First-principles data

AlCu5 [No. 10] / EAM (force field) (remark: doubtful: it relaxed to a cell whose proportions differ from the given one's by over 8%) / shear modulus (Hill average): 17.41 GPa / Young's modulus (Hill average): 48.99 GPa / Poisson's ratio (Hill average): 0.407 / longitudinal speed of sound in a polycrystal: 3.836 km/s / transverse speed of sound in a polycrystal: 1.519 km/s / elastic Debye temperature: 219.9 K
AlB2P2Sb [No. 156] / PET-OMAD-S (machine-learned potential) / shear modulus (Hill average): 61.45 GPa / Young's modulus (Hill average): 154.3 GPa / elastic constant C11: 184.2 GPa / elastic constant C12: 61.74 GPa / elastic constant C13: 55.72 GPa / elastic constant C33: 235.5 GPa
Hg6SSe2Te3 [No. 25] / PET-OMAD-S (machine-learned potential) / shear modulus (Hill average): 9.97 GPa / Young's modulus (Hill average): 27.86 GPa / Poisson's ratio (Hill average): 0.398 / longitudinal speed of sound in a polycrystal: 2.723 km/s / transverse speed of sound in a polycrystal: 1.122 km/s / elastic Debye temperature: 120.3 K
FeCo9Pt2 [P3m1] / PET-OMat-S (machine-learned potential) / shear modulus (Hill average): 91.78 GPa / Young's modulus (Hill average): 232.4 GPa / elastic constant C11: 315.1 GPa / elastic constant C12: 115.3 GPa / elastic constant C13: 81.92 GPa / elastic constant C33: 304.8 GPa
silver dimolybdate (Ag2Mo2O7) [No. 2] / DFT-r2SCAN / shear modulus (Hill average): 19.52 GPa / Young's modulus (Hill average): 53.20 GPa / Poisson's ratio (Hill average): 0.363 / longitudinal speed of sound in a polycrystal: 3.950 km/s / transverse speed of sound in a polycrystal: 1.834 km/s
Rb2GeSb2 [Ibam], on the lattice of Rb2SnSb2 / SevenNet-0+D3(BJ) (machine-learned potential) / shear modulus (Hill average): 6.52 GPa / Young's modulus (Hill average): 16.45 GPa / Poisson's ratio (Hill average): 0.261 / longitudinal speed of sound in a polycrystal: 2.283 km/s / transverse speed of sound in a polycrystal: 1.298 km/s / elastic Debye temperature: 123.8 K
Be4FeSn [No. 216] / PET-OMat-S (machine-learned potential) / shear modulus (Hill average): 98.54 GPa / Young's modulus (Hill average): 242.2 GPa / elastic constant C11: 298.9 GPa / elastic constant C12: 74.08 GPa / elastic constant C44: 90.25 GPa / Poisson's ratio (Hill average): 0.229
YLuSi2 [No. 38] / PET-OMat-S (machine-learned potential) / shear modulus (Hill average): 58.71 GPa / Young's modulus (Hill average): 144.7 GPa / Poisson's ratio (Hill average): 0.233 / longitudinal speed of sound in a polycrystal: 5.160 km/s / transverse speed of sound in a polycrystal: 3.046 km/s / elastic Debye temperature: 364.2 K
Sr2ZrTiN4 [No. 99] / DFT-r2SCAN / shear modulus (Hill average): 52.29 GPa / Young's modulus (Hill average): 137.3 GPa / elastic constant C11: 174.7 GPa / elastic constant C12: 137.0 GPa / elastic constant C13: 77.62 GPa
Ni5Sn2 [No. 123] / MACE-MPA-0 (machine-learned potential) / shear modulus (Hill average): 48.02 GPa / Young's modulus (Hill average): 129.0 GPa / elastic constant C11: 169.2 GPa / elastic constant C12: 121.9 GPa / elastic constant C13: 118.0 GPa / elastic constant C33: 183.2 GPa
Hf2N2Se [No. 194] / BEEF-vdW / shear modulus (Hill average): 71.57 GPa / Young's modulus (Hill average): 186.5 GPa / elastic constant C11: 262.1 GPa / elastic constant C12: 139.9 GPa / elastic constant C13: 92.00 GPa
InAlBi2 [No. 38] / MACE-MPA-0 (machine-learned potential) / shear modulus (Hill average): 11.16 GPa / Young's modulus (Hill average): 30.19 GPa / highest zone-centre vibration of the computed cell: 241.1 cm⁻¹ / energy relative to the I-42d order: 7.595 meV/atom / Poisson's ratio (Hill average): 0.353 / longitudinal speed of sound in a polycrystal: 2.762 km/s
Hg2SiTe4 [No. 121] / AM05 / shear modulus (Hill average): 13.51 GPa / Young's modulus (Hill average): 34.63 GPa / elastic constant C11: 41.07 GPa / elastic constant C12: 15.38 GPa / elastic constant C13: 22.54 GPa
Li9Mg2ZnO3 [P-3m1] / MACE-MPA-0 (machine-learned potential) / shear modulus (Hill average): 26.40 GPa / Young's modulus (Hill average): 65.83 GPa / elastic constant C11: 83.50 GPa / elastic constant C12: 24.80 GPa / elastic constant C13: 21.59 GPa / elastic constant C33: 87.26 GPa
AgLi2InF6 [No. 146] / SevenNet-0 (machine-learned potential) / shear modulus (Hill average): 8.01 GPa / Young's modulus (Hill average): 21.61 GPa / elastic constant C11: 48.87 GPa / elastic constant C12: 22.90 GPa / elastic constant C13: 9.04 GPa / elastic constant C33: 40.40 GPa
Ta4Cr2C3 [P3m1] / DFT-PBEsol / shear modulus (Hill average): 141.9 GPa / Young's modulus (Hill average): 360.6 GPa / elastic constant C11: 495.7 GPa / elastic constant C12: 154.1 GPa / elastic constant C13: 142.8 GPa / elastic constant C33: 487.1 GPa